DFT results

PBEsol gives a (10-11)-oriented surface of tantalum cobalt germanide (TaCo6Ge6) [P6/mmm] (slab thickness = 7.5 Å) a calculated band gap of 0.00 eV.
HSE06+D3(BJ) gives neutral antisite Se on the Sn sublattice (site 2 of 2) in tantalum tin selenide (Ta2Sn3Se10) [P-1] (30-atom supercell, referenced to the pure elements) (remark: doubtful: it includes the strain energy of another functional's geometry) a formation energy of 2.19 eV.
PBEsol predicts that a neutral missing Mn atom in intermetallic TaMnIrRh [I-4m2] (32-atom simulation cell) (remark: doubtful) has a net spin moment of the cell of 2.505 μB.
LDA predicts that intermetallic Sc3Au2Ga4 [C2/m] has a density of states within about 0.4 eV of the Fermi level of 0.515 states/eV per atom.
r²SCAN gives Ba3Sr5Ti8O24 [P4/mmm] a lattice constant a of 7.891 Å and a lattice constant c of 7.890 Å.
HSEsol gives gallium aluminum nitride (Ga5AlN6) [Pm] a calculated widest gap near the Fermi level of 3.290 eV and a calculated gap between filled and empty levels of 3.290 eV.
r²SCAN gives a neutral Ba interstitial in Ba2Mg3AlGe4 [P-4m2] (30-atom cell) a density of states within about 0.4 eV of the Fermi level of 0.195 states/eV per atom.
PET-MAD-S 1.6 (machine-learned potential) gives Au4InTlK2I8 [P222] a formation energy of -0.74 eV/atom.
r²SCAN predicts that the (010) surface of Sn4SeTe3 [P2/c] (8.8 Å film) has an ionization energy of 4.39 eV.
PBEsol gives sodium magnesium aluminum sulfide (NaMg2AlS4) [I-42m] (remark: doubtful) a hole mass (harmonic mean over directions) of 1.745 m_e.
HSE06 gives hafnium tantalum tungsten carbide (HfTa2WC4) [P2/m] (remark: doubtful: the cell and its end members may not have kept one structure) an energy of mixing from Ta3WC4 and Hf3WC4 in the R-3m structure of -21.75 meV/atom.
PBEsol predicts that chalcopyrite CuBSe2 has a formation energy of -0.13 eV/atom.
PET-MAD-S 1.6 (machine-learned potential) predicts that an Al-for-Ga substitution (site 2 of 5) in intermetallic Ba2CuGa7 [Cmm2] (site fraction 1/21) has a substitution energy of 0.36 eV.
LDA predicts that intermetallic Hf3Co [Cmcm] (remark: doubtful: it includes the strain energy of another functional's geometry) has a formation energy of -0.24 eV/atom.
HSE06 gives a (010)-oriented surface of silver zinc indium telluride (AgZnInTe3) [Cm] (slab thickness = 4.5 Å) an ionization energy of 5.67 eV.
r²SCAN predicts that intermetallic Ba3Sr3Ca8 [P-1] has a density of states within about 0.4 eV of the Fermi level of 1.264 states/eV per atom.